{"formula": "loss of one H atom from adsorbed Si3H8 to the Co/Si-terminated CoSi(100) surface, leaving SiH3SiH2SiH2* and H*", "xc": "harmonic transition-state theory on RPBE//rev-vdW-DF2", "remark": "an adsorbate has partly split; it probably has a faster way to split; no saddle was found on the path", "log10 of the forward rate constant in s⁻¹ (200 °C)": 11.7, "log10 of the forward rate constant in s⁻¹ (300 °C)": 12.1, "log10 of the forward rate constant in s⁻¹ (400 °C)": 12.4, "log10 of the backward rate constant in s⁻¹ (300 °C, per site at unit coverages)": 10.2}
{"formula": "elementary step *NO → *N + *O on the Al-terminated (110) surface of Al3Ti", "xc": "rev-vdW-DF2", "N-O distance in the transition state (breaking bond) [Å]": 1.64, "magnitude of the transition state's imaginary frequency (rigid slab) [cm-1]": 475, "net Bader charge on the adsorbate in the transition state [e]": -2.54, "zero-point correction to the forward barrier [eV]": -0.04}
{"formula": "gaseous W(CO)4⁻", "case": "anion of: tetracarbonyltungsten", "xc": "ωB97M-V//ωB97X-D3(BJ)", "ground-state spin multiplicity": 2}
{"formula": "polar orthorhombic (Pca21) ZrO2 with Pb on 3.12% of the cation sites and compensating vacancies on 1.56% of the O sites", "case": "stress-free, one quasi-random Zr31PbO63 cell", "xc": "r²SCAN", "remark": "not checked against measurements", "lattice constant a [Å]": 5.302, "lattice constant b [Å]": 5.069, "lattice constant c [Å]": 5.116}
{"formula": "gas-phase dissociation SiPh⁺ → Si + Ph⁺", "xc": "ωB97M-V//ωB97X-D3(BJ)", "remark": "not checked against measurements", "dissociation energy at 0 K [eV]": 5.30}
{"formula": "La,Si-codoped polar orthorhombic (Pca2_1) Hf0.5Zr0.5O2 with La on 6.25% and Si on 3.12% of the cation sites and compensating vacancies on 1.56% of the O sites", "case": "fully relaxed (zero stress), one Zr15Hf14La2SiO63 SQS realization, single ferroelectric domain, Voigt axes 1 ∥ long lattice vector and 3 ∥ P counted from fluorite", "xc": "HSE", "remark": "not checked against measurements", "elastic constant C44 [GPa]": 79, "elastic constant C55 [GPa]": 59, "elastic constant C66 [GPa]": 99}
{"formula": "2 QL α-In2Se3 film (AbBcA BaCcB from bottom to top, four-coordinate sides on the outside)", "case": "-2% in-plane biaxial strain, sites labeled bottom to top, uppercase for anions and lowercase for cations", "xc": "HSE06 on r2SCAN+rVV10 geometries", "remark": "not checked against measurements; a layer's own planes slip at some shifts, so it may keep its form only by symmetry", "valence band maximum relative to the vacuum above (at 0.26 of the way from Γ to M) [eV]": -5.334, "share of the valence band maximum on layer 1 from the bottom [%]": 54, "share of the valence band maximum on layer 2 from the bottom [%]": 46, "conduction band minimum relative to the vacuum above (at Γ) [eV]": -3.917, "share of the conduction band minimum on layer 1 from the bottom [%]": 49, "share of the conduction band minimum on layer 2 from the bottom [%]": 51}
{"formula": "the gas-phase dissociative ionization e⁻ + Sn(acac) → Sn⁺ + acac + 2 e⁻", "case": "acac: acetylacetonato", "xc": "ωB97M-V//ωB97X-D3(BJ)", "remark": "not checked against measurements", "thermochemical threshold energy at 0 K [eV]": 10.58}
{"formula": "V_O defect in amorphous InGaZnO4 with a low density of 5.24 g/cm³", "case": "168-atom supercell, sample 8, EF at the CBM, referenced to ½O2", "xc": "r²SCAN", "remark": "a learned potential made the glass; not checked against measurements", "lowest formation energy plus long-range migration barrier (charge +2) [eV]": 3.93}
{"formula": "glassy Si3N4", "case": "one Ar atom, lowest-energy interstitial site of one cell, centre 2.36 Å from the nearest pristine host atom, shortest contact with the host Ar···N 2.57 Å", "xc": "r2SCAN+rVV10", "remark": "not checked against measurements; a learned potential made the glass", "solution energy (from the free gas, negative if bound) [eV]": 1.42, "zero-point correction to the solution energy [eV]": 0.04}
{"formula": "elementary step CN_ads → C_ads + N_ads at the Si-terminated Mo5Si3(110) surface", "xc": "harmonic transition-state theory on r2SCAN+rVV10//rev-vdW-DF2", "remark": "the same calculation in rev-vdW-DF2 missed its lab check on barriers", "log10 of the forward rate constant in s⁻¹ (200 °C)": -9.3, "log10 of the forward rate constant in s⁻¹ (300 °C)": -5.5, "log10 of the forward rate constant in s⁻¹ (400 °C)": -2.8, "log10 of the backward rate constant in s⁻¹ (300 °C, per site at unit coverages)": -4.8}
{"formula": "gas-phase DEA channel MoCl2(NH2) + e⁻ → MoCl2 + NH2⁻", "xc": "PBE0-D3(BJ)//ωB97X-D3(BJ)", "remark": "not checked against measurements", "thermochemical threshold energy at 0 K [eV]": 3.06}
{"formula": "clean CoSi2(111) surface with Si–Co–Si trilayer termination", "case": "Si atom (in C3H9Si; bonded to 3 C, and to Co of the surface) of reacted SiHMe3 (split into C3H9Si (on Co) and H (on Co and Si)), surface coverage 0.91 nm⁻²", "xc": "PBEsol ΔSCF on r2SCAN+rVV10 geometries", "remark": "not checked against measurements; other products may be lower", "core-level Si 2p3/2 binding-energy shift (relative to Si bonded to H and 3 C in gaseous SiHMe3, after adding the adsorbate-free surface's work function) [eV]": -1.46}
{"formula": "Mo", "sg": "Im-3m", "case": "free-standing 0.67 nm thick (110) film, 3 atomic layers", "xc": "r²SCAN", "relaxed interlayer spacing (layers 1 and 2 from the top) [Å]": 2.147, "relaxed interlayer spacing (layers 2 and 3 from the top) [Å]": 2.147}
{"formula": "4H-SiC", "sg": "P63mc", "case": "Ti on Si's site next to interstitial C, 4H polytype, charge 0, Cs symmetry, local vibrational mode: the 2nd highest of 3, an asymmetric Si-C-Ti stretch", "xc": "PBEsol at r2SCAN's lattice", "remark": "may lie within the host's longitudinal optical band", "harmonic wavenumber [cm-1]": 965}
{"formula": "amorphous indium gallium zinc oxide with an atomic ratio of In:Ga:Zn = 1:3:2", "case": "O atom (bonded to 1 In, 1 Ga and 1 Zn at 1.82 to 2.12 Å), non-defective cell, melt-quench realization 3", "xc": "r²SCAN", "remark": "such values missed their lab check; a learned potential made the glass", "quadrupole coupling C_Q of ¹⁷O [MHz]": 5.63, "field-gradient asymmetry η": 0.52}
{"formula": "LaPdHg", "sg": "P-62m", "case": "r2SCAN structure", "xc": "PBEsol + Boltzmann transport with a constant mean free path", "remark": "the same calculation in r2SCAN missed its lab check", "apparent carrier density from the size of the mean Hall coefficient at 295 K [×10²² cm⁻³]": 5.26, "Hall mobility at 295 K per nm of mean free path [cm²/(V s)]": 0.693}
{"formula": "gas-phase reaction Ti(C5Me5)H3 → Ti(C5Me5)H2 + H", "xc": "CCSD(T)//PBE0-D3(BJ)", "remark": "not checked against measurements; a structure keeps a stray imaginary mode", "bond dissociation enthalpy at 298 K [kJ/mol]": 254.4}
{"formula": "monoclinic (P21/c) HfO2 with uncompensated vacancies on 3.12% of the O sites", "case": "clamped to the polar phase's (001) plane at 0% biaxial strain, in its own lowest orientation, Hf32O62 cell", "xc": "LDA", "remark": "not checked against measurements", "energy relative to the polar Pca21 film [meV per formula unit]": -37.1}
{"formula": "alpha-Al2O3", "sg": "R-3c", "case": "F on O's site, charge 0, spin 1/2, about C2 symmetry, nucleus: Al with 1 F at 1.78 Å and 5 O at 1.85 to 1.97 Å, 2.96 Å from the atom with the most spin, mean of 2 alike", "xc": "PBEsol on HSE06 geometries", "remark": "this charge is never the stable one; the isotropic part lacks core polarization", "isotropic ²⁷Al hyperfine coupling a [MHz]": 37.6, "axial ²⁷Al hyperfine coupling b (A∥ = a + 2b) [MHz]": 1.54}
{"formula": "substitutional nitrogen impurity (N_O) in amorphous In-Ga-Zn-O of composition In:Ga:Zn = 3:1:2", "case": "O site with In nearest neighbors at 2.08, 2.16, 2.20 and 2.28 Å before doping, EC − EF = 0, energies referred to ½N2 and ½O2", "xc": "HISS", "remark": "a learned potential made the glass; not checked against measurements, and a related check on crystals missed; a single hole may be bound too weakly; one site in one model", "formation energy (charge 0) [eV]": 5.08}
{"formula": "an adlayer of atomic Br on Al-terminated Al3Ta(110)", "case": "1.4 nm² cell", "xc": "RPBE//rev-vdW-DF2", "remark": "not checked against measurements", "mean formation energy per adsorbate (0.7 per nm², against Br2(g)) [eV]": -1.92, "mean formation energy per adsorbate (2.9 per nm², against Br2(g)) [eV]": -1.81, "mean formation energy per adsorbate (4.3 per nm², against Br2(g)) [eV]": -1.75}
{"formula": "lanthanum-doped HfO2 in the polar Pca2_1 phase, La on 6.25% of cation sites with compensating V_O on 1.56% of O sites", "case": "biaxially strained (+1%) (111) film, one Hf30La2O63 special quasi-random supercell, monodomain state, direction 1 the long axis and direction 3 the polar axis, with P measured from fluorite", "xc": "GGA-PBEsol", "remark": "not checked against measurements", "elastic constant C11 [GPa]": 319, "elastic constant C22 [GPa]": 355, "elastic constant C33 [GPa]": 356, "elastic constant C23 [GPa]": 117, "elastic constant C13 [GPa]": 96, "elastic constant C12 [GPa]": 121}
{"formula": "(11-20)-plane 180° domain wall of wz-InN", "case": "armchair-type inversion domain boundary, (0001) biaxial strain -2%", "xc": "r2SCAN+rVV10", "remark": "this method missed its lab check; one structure has almost no gap", "expansion across the wall [pm]": 8}